Computed values

DFT-PBEsol gives a neutral missing Cu atom (site 3 of 3) in AlCu3Ni4 [#25] (32 atoms/cell) a density of states within about 0.4 eV of the Fermi energy of 0.840 states/eV per atom.